HSE06-D3//r2SCAN+rVV10 predicts that hexafluorobutadiene adsorbed on bare β-Si3N4(0001) (coverage 0.67 per nm², reacted: split into C2F3 (on N and Si), C2F2 (on N and Si) and F (on Si), 1 C-C and 1 C-F bonds opened) (remark: not checked against measurements; the surface is metastable, as it has a lower form; other products may be lower) has an adsorption energy with surface reaction, referenced to the gas-phase molecule (exothermic negative) of -7.90 eV.